Computed values

Q: What does PET-OMat-S (machine-learned potential) give for Al$_2$NbRu$_4$Ti in No. 166 (biaxially strained by -0.5% in the (0001) plane)?
A: The elastic strain energy is 0.834 meV atom⁻¹ and the mean in-plane stress σ$_∥$ (positive = tensile) is -1.838 GPa.

Q: What does GFN1-xTB (tight binding) give for ordered In$_{0.4}$Ga$_{0.4}$Al$_{0.2}$As in No. 160 (biaxially strained by +2% in the (0001) plane)?
A: The elastic strain energy is 5.815 meV atom⁻¹ and the mean in-plane stress σ$_∥$ (positive = tensile) is 1.867 GPa.

Q: What does PET-MAD-S 1.6 (machine-learned potential) give for HfZrN2 in P4/mmm (-1% biaxial strain in the (001) plane)?
A: The elastic strain energy is 4.280 meV atom⁻¹ and the mean in-plane stress σ$_∥$ (positive = tensile) is -5.920 GPa.

Task: estimate the PET-OMat-S (machine-learned potential) result for ordered In$_{0.125}$Al$_{0.875}$N in No. 8 (ε_[100] = +1.6%, uniaxial).
Answer: elastic strain energy 2.551 meV atom⁻¹ and uniaxial stress (tension positive) 4.539 GPa